Relaxed structures from a DFT study of a free-standing (100) film of 6 cation layers cut from β (C2/m) Ga2O3; indexed on a 12.2 × 3.0 × 5.8 Å cell, 2×1 cell, bare, doped with 2 Mg for Ga and 1 O vacancy per 35 Å² cell

They can include metastable forms, forms that only their symmetry keeps from distorting, and reference structures, such as a clean host or a free molecule. Many lattices were held, and may come from another functional. Learned potentials proposed many of the starting structures, and made any amorphous part.

A film (22 Ga, 2 Mg and 35 O atoms), relaxed in r2SCAN+rVV10:
59
Lattice="6.0842 0 0 0 5.8131 0 0 0 30.1" pbc="T T F"
O 1.514 1.649 7.014
O 4.556 1.649 7.013
O 1.513 4.158 7.03
O 4.555 4.158 7.03
Ga 3.035 2.902 7.283
Ga 6.077 2.902 7.283
Ga 1.513 0.001 7.893
Ga 4.555 0.001 7.893
O 3.034 0.01 8.958
O 6.076 0.01 8.958
O 3.035 2.879 9.178
O 6.077 2.879 9.179
Ga 1.514 2.91 10.201
Ga 4.556 2.91 10.203
Ga 3.034 5.729 10.908
Ga 6.076 5.729 10.908
O 1.513 4.527 11.05
O 1.512 1.287 11.103
O 4.554 1.287 11.106
O 4.555 4.527 11.05
O 3.03 0.129 12.935
O 6.076 0.129 12.935
O 3.031 2.728 12.997
O 6.075 2.728 12.997
Ga 1.512 1.503 13.108
Ga 4.553 1.503 13.111
Ga 3.027 4.336 13.886
Ga 6.078 4.336 13.884
O 1.509 4.375 14.935
O 4.553 4.379 14.917
O 1.51 1.4 15.037
O 4.552 1.394 15.038
Ga 3.029 1.432 16.08
Ga 6.076 1.433 16.078
Ga 4.549 4.283 16.837
Ga 1.506 4.254 16.868
O 3.04 3.043 16.962
O 6.056 3.043 16.962
O 3.033 5.65 17.043
O 6.068 5.654 17.049
O 4.548 4.517 18.823
O 1.51 1.24 18.893
O 1.51 4.43 18.858
Ga 0.003 0.037 19.095
Ga 2.988 0.008 19.093
O 4.538 1.239 19.126
Ga 1.586 2.825 19.804
Ga 4.586 2.981 19.765
O 0.029 2.838 20.812
O 3.109 2.745 20.854
O 2.954 5.593 21.009
O 6.003 5.705 20.999
Mg 4.431 0.891 21.496
Ga 1.423 5.681 22.04
Ga 0.215 2.736 22.73
Mg 2.903 2.887 22.838
O 1.541 1.454 22.986
O 4.644 2.129 23.064
O 1.385 4.136 23.087

A film (22 Ga, 2 Mg and 35 O atoms), relaxed in r2SCAN+rVV10:
59
Lattice="6.0842 0 0 0 5.8131 0 0 0 30.1" pbc="T T F"
O 1.53 1.646 7.023
O 4.572 1.646 7.023
O 1.529 4.156 7.039
O 4.571 4.156 7.039
Ga 0.008 2.899 7.292
Ga 3.05 2.899 7.292
Ga 1.529 5.812 7.904
Ga 4.572 5.812 7.904
O 0.009 0.007 8.97
O 3.051 0.007 8.97
O 0.008 2.876 9.188
O 3.05 2.876 9.188
Ga 1.529 2.907 10.212
Ga 4.571 2.907 10.212
Ga 0.009 5.727 10.921
Ga 3.051 5.727 10.921
O 1.531 1.285 11.116
O 4.573 1.285 11.116
O 1.53 4.524 11.061
O 4.572 4.524 11.062
O 0.011 0.127 12.948
O 3.053 0.127 12.948
O 0.011 2.724 13.007
O 3.054 2.723 13.008
Ga 1.532 1.502 13.124
Ga 4.574 1.501 13.123
Ga 0.01 4.333 13.894
Ga 3.055 4.333 13.895
O 1.533 4.364 14.932
O 4.575 4.368 14.936
O 1.534 1.398 15.056
O 4.578 1.393 15.053
Ga 0.013 1.429 16.099
Ga 3.058 1.429 16.094
Ga 1.535 4.258 16.857
Ga 4.575 4.273 16.867
O 0.007 3.042 16.983
O 3.06 3.04 16.982
O 0.025 5.628 17.038
O 3.055 5.629 17.034
O 4.579 1.2 18.805
O 1.537 1.294 18.901
O 1.549 4.495 18.86
O 4.585 4.459 18.904
Ga 0.036 0.036 19.071
Ga 3.027 0.055 19.068
Ga 4.637 2.753 19.676
Ga 1.629 2.891 19.788
O 0.05 2.915 20.775
O 3.183 3.035 20.806
O 3.001 0.103 21
O 6.004 5.764 20.976
Mg 4.44 4.782 21.539
Ga 1.443 5.794 21.993
Ga 0.242 2.936 22.694
Mg 2.939 2.763 22.785
O 1.58 4.211 22.942
O 1.41 1.533 23.027
O 4.673 3.52 23.077

A film (22 Ga, 2 Mg and 35 O atoms), relaxed in r2SCAN+rVV10:
59
Lattice="6.0842 0 0 0 5.8131 0 0 0 30.3" pbc="T T F"
O 1.56 1.644 6.981
O 4.602 1.644 6.981
O 1.561 4.153 6.998
O 4.602 4.153 6.998
Ga 0.04 2.896 7.251
Ga 3.082 2.896 7.251
Ga 1.56 5.809 7.862
Ga 4.603 5.809 7.862
O 0.039 0.007 8.927
O 3.082 0.007 8.928
O 0.04 2.878 9.146
O 3.082 2.877 9.147
Ga 1.561 2.915 10.169
Ga 4.603 2.915 10.169
Ga 0.042 5.732 10.88
Ga 3.084 5.731 10.877
O 1.562 4.531 11.017
O 4.606 4.531 11.018
O 1.561 1.292 11.071
O 4.61 1.292 11.071
O 0.046 0.137 12.911
O 3.088 0.136 12.898
O 3.091 2.743 12.943
O 0.049 2.739 12.982
Ga 1.573 1.515 13.069
Ga 4.607 1.515 13.069
Ga 3.093 4.342 13.851
Ga 0.05 4.35 13.876
O 1.582 4.382 14.906
O 4.604 4.381 14.907
O 1.593 1.416 14.994
O 4.596 1.415 14.993
Ga 0.052 1.491 15.984
Ga 3.095 1.417 16.069
Ga 1.606 4.272 16.843
Ga 4.591 4.272 16.846
O 0.055 3.07 16.919
O 0.055 5.687 16.936
O 3.098 3.028 16.963
O 3.1 5.657 17.047
Ga 0.059 0.073 18.839
O 1.558 4.506 18.834
O 4.643 4.506 18.842
O 1.54 1.243 19.055
O 4.668 1.24 19.07
Ga 3.097 0.045 19.259
Ga 1.574 2.919 19.853
Ga 4.648 2.92 19.865
O 0.073 3.218 20.82
O 3.107 2.788 20.85
O 3.119 5.585 21.094
Ga 1.842 0.016 22.483
O 0.225 0.875 22.49
Mg 4.581 5.763 22.564
Mg 0.145 2.873 22.756
Ga 3.161 2.958 22.806
O 1.686 4.038 23.098
O 4.659 3.891 23.161
O 3.116 1.174 23.319

A film (22 Ga, 2 Mg and 35 O atoms), relaxed in r2SCAN+rVV10:
59
Lattice="6.0842 0 0 0 5.8131 0 0 0 30.2" pbc="T T F"
O 1.562 1.65 7.017
O 4.604 1.651 7.018
O 1.562 4.161 7.033
O 4.604 4.161 7.034
Ga 0.041 2.904 7.286
Ga 3.083 2.904 7.286
Ga 1.562 0.003 7.899
Ga 4.604 0.003 7.9
O 0.041 0.012 8.965
O 3.083 0.012 8.965
O 0.041 2.88 9.182
O 3.081 2.881 9.182
Ga 1.561 2.912 10.206
Ga 4.603 2.913 10.203
Ga 0.04 5.729 10.915
Ga 3.082 5.727 10.916
O 1.56 1.289 11.109
O 4.601 1.291 11.108
O 1.56 4.529 11.054
O 4.603 4.53 11.052
O 0.034 0.133 12.943
O 3.081 0.13 12.945
O 0.038 2.736 12.998
O 3.076 2.738 12.998
Ga 1.559 1.509 13.108
Ga 4.598 1.514 13.104
Ga 0.038 4.34 13.898
Ga 3.069 4.339 13.907
O 4.598 4.363 14.942
O 1.559 1.401 15.032
O 4.595 1.428 15.031
O 1.55 4.372 14.95
Ga 0.032 1.429 16.057
Ga 3.08 1.451 16.07
Ga 4.609 4.225 16.865
Ga 1.54 4.31 16.908
O 0.062 3.017 17.013
O 3.043 3.051 16.979
O 0.013 5.653 17.018
O 3.08 5.66 17.024
O 4.446 1.208 18.933
O 4.568 4.349 18.902
O 1.58 4.788 18.907
Ga 3.2 5.675 19.066
Mg 5.981 5.809 19.071
Ga 4.474 2.756 19.868
Mg 1.426 3.795 20.559
O 6.02 2.646 20.855
O 2.96 2.701 20.876
O 0.058 5.575 21.112
O 2.998 5.608 21.094
Ga 4.571 5.621 22.127
Ga 1.518 0.021 22.254
Ga 3.05 2.744 22.736
Ga 6.001 2.723 22.73
O 1.493 4.037 22.829
O 4.528 1.438 23.042
O 4.537 3.992 23.063
O 1.491 1.58 23.183

A film (22 Ga, 2 Mg and 35 O atoms), relaxed in r2SCAN+rVV10:
59
Lattice="6.0842 0 0 0 5.8131 0 0 0 30" pbc="T T F"
O 1.514 1.687 6.999
O 4.553 1.687 7
O 1.512 4.194 7.013
O 4.555 4.194 7.014
Ga 3.033 2.94 7.275
Ga 6.076 2.938 7.27
Ga 1.512 0.038 7.873
Ga 4.555 0.038 7.873
O 3.033 0.041 8.936
O 6.075 0.046 8.938
O 3.034 2.922 9.172
O 6.078 2.912 9.166
Ga 1.511 2.947 10.196
Ga 4.559 2.947 10.193
Ga 3.033 5.756 10.88
Ga 6.075 5.783 10.887
O 1.5 4.569 11.038
O 4.565 4.569 11.035
O 1.521 1.31 11.076
O 4.55 1.312 11.077
O 6.074 2.715 12.809
O 3.039 0.178 12.902
O 3.026 2.837 12.914
O 6.081 0.153 12.977
Ga 1.544 1.545 13.081
Ga 4.506 1.565 13.08
Ga 0.036 4.24 13.733
Ga 3.092 4.402 13.886
O 1.504 4.474 14.886
O 4.672 4.529 14.875
O 1.458 1.525 14.967
O 4.496 1.604 14.983
Mg 5.986 0.514 15.408
Ga 2.963 1.523 15.997
Mg 4.476 4.311 16.886
Ga 1.704 4.442 16.874
O 2.944 3.068 16.964
O 3.067 5.769 17.03
O 0.08 5.331 17.056
O 4.647 1.253 18.922
O 1.591 4.443 18.914
O 4.589 4.453 18.928
O 1.542 1.218 18.957
Ga 3.108 0.06 19.098
Ga 0.042 5.785 19.06
Ga 1.58 2.827 19.828
Ga 4.613 2.847 19.847
O 3.091 2.838 20.858
O 0.059 2.876 20.851
O 0.05 5.744 21.039
O 3.097 5.752 21.045
Ga 1.57 5.753 22.107
Ga 4.62 5.752 22.113
Ga 0.056 2.851 22.745
Ga 3.095 2.848 22.752
O 1.572 1.59 22.994
O 4.619 1.591 22.992
O 1.577 4.108 23.001
O 4.615 4.105 23

A film (22 Ga, 2 Mg and 35 O atoms), relaxed in r2SCAN+rVV10:
59
Lattice="6.0842 0 0 0 5.8131 0 0 0 30.1" pbc="T T F"
O 1.549 1.652 6.993
O 4.566 1.652 6.996
O 1.548 4.142 7.014
O 4.567 4.14 7.017
Ga 0.017 2.893 7.296
Ga 3.056 2.893 7.31
Ga 1.57 5.808 7.834
Ga 4.542 5.807 7.834
O 0.014 0.016 8.822
O 3.056 0.004 8.955
O 0.023 2.874 9.188
O 3.056 2.866 9.229
Ga 4.594 2.91 10.245
Ga 1.528 2.886 10.267
Ga 0.021 5.757 10.683
Ga 3.053 5.717 10.942
O 1.483 4.55 11.04
O 4.637 4.572 11.007
O 1.454 1.23 11.106
O 4.652 1.267 11.126
O 3.121 0.166 12.888
O 3.041 2.889 12.864
O 6.012 2.532 13.137
Mg 1.615 1.545 13.158
Ga 4.386 1.636 13.159
Ga 3.049 4.408 13.91
Ga 0.02 3.547 14.686
O 1.517 4.536 14.877
O 4.499 1.378 15.048
O 4.538 4.463 14.968
O 1.495 1.455 15.121
Ga 6.038 1.237 16.139
Ga 3.009 1.446 16.207
O 6.021 3.047 16.613
Mg 1.553 4.309 16.977
Ga 4.481 4.29 16.985
O 3.076 3.027 17.067
O 6.008 5.588 17.171
O 3.069 5.687 17.166
O 1.484 1.265 19.028
O 4.57 4.43 18.983
O 1.495 4.489 19.029
O 4.564 1.22 19.082
Ga 3.011 0.044 19.183
Ga 6.077 0.006 19.214
Ga 4.547 2.835 19.936
Ga 1.51 2.872 19.921
O 3.026 2.875 20.948
O 6.073 2.88 20.949
O 3.029 5.757 21.143
O 6.071 5.754 21.164
Ga 1.512 5.764 22.221
Ga 4.547 5.766 22.221
Ga 3.029 2.864 22.844
Ga 6.073 2.864 22.841
O 1.51 1.604 23.093
O 4.548 1.607 23.092
O 1.511 4.118 23.107
O 4.548 4.119 23.105

A film (22 Ga, 2 Mg and 35 O atoms), relaxed in r2SCAN+rVV10:
59
Lattice="6.0842 0 0 0 5.8131 0 0 0 30.1" pbc="T T F"
O 1.53 1.699 6.992
O 4.597 1.7 6.991
O 1.531 4.188 7.011
O 4.597 4.189 7.014
Ga 0.022 2.942 7.309
Ga 3.064 2.941 7.293
Ga 1.507 0.041 7.829
Ga 4.619 0.044 7.832
O 3.062 0.06 8.818
O 0.022 0.048 8.952
O 0.024 2.91 9.226
O 3.066 2.918 9.186
Ga 1.557 2.945 10.252
Ga 4.576 2.931 10.256
Ga 3.067 5.799 10.679
Ga 0.019 5.758 10.939
O 1.601 4.611 11.007
O 4.531 4.591 11.038
O 1.614 1.302 11.13
O 4.504 1.273 11.092
O 0.074 0.2 12.89
O 0.008 2.922 12.867
Mg 4.66 1.589 13.127
O 2.968 2.554 13.141
Ga 1.341 1.659 13.187
Ga 0.057 4.439 13.915
Ga 3.065 3.57 14.689
O 1.557 4.545 14.919
O 4.623 4.482 14.947
O 1.451 1.448 15.097
O 4.536 1.401 15.064
Ga 3.025 1.243 16.13
Ga 5.999 1.453 16.206
O 3.073 3.054 16.609
Mg 1.47 4.309 16.982
Ga 4.626 4.304 16.99
O 6.025 3.033 17.071
O 3.089 5.598 17.173
O 6.037 5.695 17.17
O 1.542 1.269 19.035
O 4.532 4.434 18.984
O 1.525 4.493 19.033
O 4.546 1.223 19.083
Ga 0.014 0.049 19.187
Ga 3.031 0.009 19.215
Ga 4.562 2.838 19.936
Ga 1.516 2.876 19.926
O 3.038 2.883 20.952
O 6.082 2.877 20.95
O 6.081 5.757 21.145
O 3.04 5.754 21.166
Ga 1.515 5.76 22.222
Ga 4.564 5.763 22.223
Ga 3.039 2.86 22.843
Ga 6.082 2.859 22.846
O 1.517 1.601 23.094
O 4.562 1.603 23.095
O 1.516 4.114 23.109
O 4.563 4.115 23.108
